First-principles data

rhombohedral Mg3BeS2Se2 in R3m / GW (G0W0@HSE06) / calculated E_g (direct): 4.534 eV
monoclinic In3Ga2P2Sb3 in C2 / GW (G0W0@HSE06) / calculated E_g (direct): 0.964 eV
wurtzite ZnS in P63mc, +2.25% shear strain between [1-100] and [0001] / HSE / calculated E_g (direct): 3.322 eV / strain-induced change in total energy: 0.909 meV atom⁻¹ / shear stress τ: 0.651 GPa; vs lab value: unstrained ZnS (2H, P63mc): band gap 3.91 eV (2 K, gap at Gamma)
monoclinic K2HSCl in P21/m, in the unit cell of K2HSBr / DFT-LDA / calculated E_g (direct): 3.333 eV
fluorite-type strontium chloride in Fm-3m, ε_biax = +2.4% in the (111) plane / GW (G0W0@LDA) / calculated E_g (direct): 7.838 eV; vs lab value: unstrained SrCl2 (Fm-3m): band gap 7.5 eV
tetragonal ordered Mg0.5Cd0.5Se in P-4m2, ε_biax = -0.75% in the (100) plane / r²SCAN / calculated E_g (direct): 1.923 eV
rhombohedral LuSc2AlN4 in R3m / RS-DDH / calculated E_g (direct): 2.280 eV
MgO in Fm-3m, +3% shear strain between [001] and [110] / HSE / calculated E_g (direct): 6.421 eV; vs lab value: unstrained MgO (magnesia, Fm-3m): band gap 7.8 eV
rhombohedral MoCl6 in R-3, at p = 8 GPa / r2SCAN+rVV10 / calculated E_g (direct): 0.785 eV
cubic Cs2RbGaF6 in Fm-3m / TM / calculated E_g (direct): 6.346 eV
monoclinic Tl2HSBr in P21/m, uniaxial strain ∥ [100]: -2% / RS-DDH / calculated E_g (direct): 2.720 eV
triclinic AuBr3 (gold tribromide) in P-1, at p = 4.5 GPa / HSE06+D3 / calculated E_g (direct): 1.580 eV
PI3 in P-1 / evGW0@r2SCAN / calculated E_g (direct): 3.628 eV
monoclinic Pb3Zn2SeSTe3 in Cm / HSE / calculated E_g (direct): 1.521 eV
α-magnesium hydride, at p = 1.5 GPa / HSEsol / calculated E_g (direct): 5.729 eV
monoclinic In2BNP2 in Cm, uniaxial strain ∥ [001]: -1.5% / HSE / calculated E_g (direct): 0.718 eV / strain-induced change in total energy: 1.544 meV atom⁻¹ / uniaxial tensile stress (negative in compression): -1.919 GPa
ZrRu2Si in Fm-3m, -2% uniaxial strain along [001] / WC (remark: doubtful: the gap is so narrow that the bands may be crossed or inverted) / calculated E_g (direct): 0.161 eV
HfRuIrAl in F-43m / HSE / calculated E_g (direct): 0.648 eV
cubic Cs2LiAlCl6 in Fm-3m, at p = 0.5 GPa / GW (G0W0@HSE06) / calculated E_g (direct): 7.079 eV
orthorhombic AlPS4 (aluminum thiophosphate) in P222 / HSE06+D3(BJ) / calculated E_g (direct): 3.945 eV
cubic Sr2AlAsO6 in Fm-3m, uniaxial strain ∥ [111]: +1% / HSE / calculated E_g (direct): 3.197 eV
monoclinic CaSF in C2/m / HSE / calculated E_g (direct): 3.145 eV
rhombohedral Mg2CdHg4S7 in R3m, (0001) plane strained biaxially by +1.5%, remaining dimensions unchanged / DSH / calculated E_g (direct): 1.373 eV
rhombohedral In4Te2SeS in R3m / HSE06+D3 / calculated E_g (direct): 0.973 eV